First-principles data

- gas-phase reaction InMe3(NHMe2) → InMe3 + HNMe2: a collision-limit estimate on CCSD(T)//PBE0-D3(BJ) (remark: not checked against measurements) upper-bound log10 k(p→∞) at 200 °C, with k in s⁻¹ 9.3, upper-bound log10 k(p→∞) at 300 °C, with k in s⁻¹ 10.8, upper-bound log10 k(p→∞) at 400 °C, with k in s⁻¹ 11.9
- a-InGaZnO (In:Ga:Zn = 2:1:1), O atom (bonded to 2 In and 1 Ga; 2.92 Å from the defect) at interstitial H (charge +1; as a hydroxyl; nearest metals In at 2.4 Å, In at 2.5 Å, Ga at 2.6 Å, In at 2.8 Å and In at 3.0 Å): LAK on r2SCAN geometries (remark: such values missed their lab check; a learned potential made the glass) ¹⁷O quadrupole coupling C_Q (eQV_zz/h) 3.52 MHz